DFT (PBE) gives ZrHf₅C₃N₃ (Cm, #8) (remark: doubtful: it includes the strain energy of another functional's geometry) a ΔE_mix vs. C2/m Zr₂CN and C2/m Hf₂CN of 1.589 meV per atom.